According to DFT-r2SCAN, Na_Al at an a-type edge threading dislocation in AlN in P63mc, no. 186 (Burgers vector 1/3⟨11-20⟩, line along [0001], glide plane (1-100), core structure: 4 ring, one defect per 10.0 Å of line) has a shortest interatomic distance from Na in the bulk crystal (charge state -2) of 2.18 Å and a net charge on the sodium atom from Löwdin population analysis, for the bulk defect with total charge -2 of 0.81 e.

According to DFT-r2SCAN, interstitial Na at the Frank partial of interstitial type in Si in Fd-3m (Burgers vector 1/3⟨111⟩, line along ⟨110⟩, fault plane (111), core structure: 5/7 ring, with every atom fourfold, one defect per 15.4 Å of line) has a distance between Na and its closest neighboring atom at the core, charge +1 of 2.62 Å, a q_Löwdin(Na) at the dislocation core, defect charge q = +1 of 0.76 e, a core-centre distance of the minimum-energy site, charge +1 of 2.5 Å and a Voronoi excess volume, before segregation, of its most favourable core site at charge +1 of 1.1 %.